[optB88-vdW//rev-vdW-DF2] loss of one Cl atom from adsorbed AlHCl₂ to the surface, forming AlHCl* and Cl*, on Al-terminated Al₃Ti(110) (remark: this method puts whole depositions too far uphill): ΔE_rxn (species adsorbed separately) = 0.31 eV
[RPBE//rev-vdW-DF2] bond cleavage in Ta(NH₃)Cl* yielding Ta(NH₃)* + Cl* on ε-TaN(101̄1) terminated by N atoms (remark: this method puts whole depositions too far uphill): ΔE_rxn (species adsorbed separately) = 0.27 eV
[HSE06-D3(BJ)//r2SCAN+rVV10] β-Si3N4(0001) with 6.0 OH and 6.0 NH per nm², reaction Hacac → acac* + H* (by O-H scission, opening one of the surface's Si-N bonds; Hacac = acetylacetone (enol)), 1.50 nm² cell (remark: not checked against measurements; the slab has a lower form): energy of the adsorbed products relative to the separated reactants = 0.82 eV
[rev-vdW-DF2] loss of one O atom from adsorbed CH₃O to the surface, forming CH₃* and O*, on Si-terminated NbSi₂(101̄2) (remark: not checked against measurements; the surface itself rearranges): ΔE_rxn (species adsorbed separately) = -1.26 eV
[optB88-vdW//rev-vdW-DF2] surface reaction CH₂CN_ads → CH₂_ads + CN_ads at the Al/Co-terminated (110) surface of CoAl (remark: not checked against measurements): ΔE_rxn (species adsorbed separately) = 0.16 eV
[optB88-vdW//rev-vdW-DF2] reaction C2H6* → 2 CH3* on Ni-terminated δ-Ni2Si(100) (axes b < a < c) (remark: not checked against measurements): ΔE_rxn (species adsorbed separately) = 0.30 eV
[rev-vdW-DF2//r2SCAN+rVV10] amorphous HfO₂ with 6.7 OH per 100 Å² of surface, reaction O-[C4H12NSi]* + HfCp(NMe2)3 → O-Hf(C5H5)(NMe2)2* + [C4H12NSi]NMe2 (HfCp(NMe2)3 = (cyclopentadienyl)tris(dimethylamido)hafnium) at a full inhibitor layer of bis(dimethylamino)dimethylsilane (bound by SiMe2(NMe2)2 + H* → SiC4H12N* + C2H7N; 1.7 per nm²), less one molecule per cell,, lateral cell area: 1.19 nm² (remark: not checked against measurements; one patch of a glass that a learned potential made): energy of the adsorbed products relative to the separated reactants = -1.01 eV, reaction energy between isolated reactants and isolated products = 0.08 eV
[RPBE//rev-vdW-DF2] dissociation of adsorbed MoO(CH₃)Cl₂ into adsorbed MoO(CH₃)Cl and Cl on Mo(110) (remark: this method puts whole depositions too far uphill; a bond is so stretched that an adsorbate may be little more than its pieces): ΔE_rxn (species adsorbed separately) = -0.27 eV